ordered Ga0.25Al0.75P in P-43m, magnesium-for-gallium substitution, alloy with an ordered atomic arrangement; DD-RSH-CAM (remark: this charge state isn't settled); minimum Mg–P interatomic distance in charge state 0 2.46 angstrom; off-centre displacement of the Mg atom at charge 0 0.01 angstrom